Simulation summary

According to DFT (r2SCAN), Y₅ScZn₄ in Pmmm has a number of interstitial electrons per formula unit of 0.14.
At the DFT (r2SCAN) level, Pd2PtGa in P4/mbm shows an ωp of 4.38 eV, a vF,rms of 4.13 ×10⁵ m/s, a product of electrical resistivity ρ and carrier mean free path λ of 11.7 ×10⁻¹⁶ Ω m², an ωp,min of 4.36 eV, a highest plasma frequency ωp in any direction of 4.40 eV and a ρλ along the most favorable axis of 11.6 ×10⁻¹⁶ Ω m².
At the hybrid DFT (HSE06) level, Ca₆Si₂O in Fm3̄m shows a calculated Eg^dir of 0.80 eV and a calculated electronic band gap Eg with SOC included of 0.73 eV.
According to r²SCAN+rVV10 shifted to the HSE06 gap, Ba₂GaTiTe₅ in Cmc2₁ has a real part of the refractive index for E ∥ a at 589 nm of 3.13, a refractive index for 589 nm light polarised parallel to the b-axis of 3.39 and a real part of the refractive index for E ∥ c at 589 nm of 3.29.